DFT results

Q: What does r²SCAN+rVV10 give for the trigonal CaMg2Sb2(0001)/hexagonal MoS2(0001) interface?
A: The ideal work of separation (W_sep) is 0.426 J/m^2, the minimum distance across the interface d_min is 2.76 Å and the interface dipole barrier is -0.456 eV.